With DFT (PBEsol), we obtain for AlCr2TiC2 in P6_3/mmc (at 20 GPa) a mean density of states in a window of roughly ±0.4 eV centred on EF of 0.648 states/eV per atom and a largest on-site spin moment of 0.000 μ_B.
Calculations on Pb6MoW3O18 in R3 with r2SCAN meta-GGA yield a directional harmonic mean hole mass ⟨1/mh*⟩⁻¹ of 1.240 m_e.
Calculations on C4H12Cl2CoN20 in P4nc (at 16 GPa) with r2SCAN meta-GGA yield a largest on-site spin moment of 0.856 μ_B.
Calculations on Zn3BeS3Se in Cm with DFT (PBEsol) yield a static dielectric constant of 8.8.